gas-phase dissociative ionization e⁻ + WO2(NEt2)2 → WO2(NEt2) + NEt2⁺ (rearranged) + 2 e⁻; r2SCAN-D4//ωB97X-D3(BJ) (remark: not checked against measurements); thermochemical threshold energy at 0 K: 8.98 eV
gas-phase dissociative electron attachment e⁻ + WO2H(OiPr) → WO2H⁻ + OiPr; CCSD(T)//ωB97X-D3(BJ) (remark: not checked against measurements; some of this molecule's thresholds have a large triples correction; a ground state's spin is unsure); thermochemical threshold energy at 0 K: 3.12 eV
gas-phase ion-pair formation e⁻ + AlCl(NMe2)2 → AlCl(NMe2)⁻ + NMe2⁺ (rearranged) + e⁻; PBE0-D3(BJ)//ωB97X-D3(BJ) (remark: not checked against measurements); thermochemical threshold energy at 0 K: 7.90 eV
gas-phase dissociative ionization e⁻ + Rh(NH2)(chd) → Rh(NH2)⁺ + chd + 2 e⁻, chd: 1,3-cyclohexadiene; CCSD(T)//ωB97X-D3(BJ) (remark: not checked against measurements; a large triples correction); thermochemical threshold energy at 0 K: 10.85 eV
gas-phase dissociative electron attachment e⁻ + ScCp2H → ScCp2 + H⁻; r2SCAN-D4//ωB97X-D3(BJ) (remark: not checked against measurements); thermochemical threshold energy at 0 K: 2.13 eV
gas-phase dissociative electron attachment e⁻ + TaCl3(OiPr)2 → TaCl2(OiPr)2⁻ + Cl; PBE0-D3(BJ)//ωB97X-D3(BJ) (remark: not checked against measurements); thermochemical threshold energy at 0 K: 3.09 eV
gas-phase ion-pair formation e⁻ + LaH(OEt)2 → LaH(OEt)⁺ + OEt⁻ + e⁻; B2GP-PLYP-D3(BJ)//ωB97X-D3(BJ) (remark: not checked against measurements); thermochemical threshold energy at 0 K: 8.26 eV
gas-phase dissociative electron attachment e⁻ + AsMe2(NiPr2) → AsMe(NiPr2)⁻ + CH3; B2GP-PLYP-D3(BJ)//ωB97X-D3(BJ) (remark: not checked against measurements); thermochemical threshold energy at 0 K: 1.82 eV
gas-phase dissociative electron attachment e⁻ + ZnEt2(NH3) → ZnEt(NH3)⁻ (as loosely held pieces) + C2H5; CCSD(T)//ωB97X-D3(BJ) (remark: not checked against measurements); thermochemical threshold energy at 0 K: 2.23 eV
gas-phase ion-pair formation e⁻ + P(SiMe3)Cl2 → PCl2⁻ + SiMe3⁺ + e⁻; B2GP-PLYP-D3(BJ)//ωB97X-D3(BJ) (remark: not checked against measurements); thermochemical threshold energy at 0 K: 7.53 eV
electron-impact appearance of TiCl4⁺ from gaseous TiCl4(thf), with neutral THF and 2 e⁻ as co-products, thf: tetrahydrofuran; r2SCAN-D4//ωB97X-D3(BJ) (remark: not checked against measurements); thermochemical threshold energy at 0 K: 11.69 eV
gas-phase ion-pair formation e⁻ + Mo(CO)5(SMe2) → Mo(CO)4(SMe2)⁻ + CO⁺ + e⁻; B2GP-PLYP-D3(BJ)//ωB97X-D3(BJ) (remark: not checked against measurements); thermochemical threshold energy at 0 K: 14.39 eV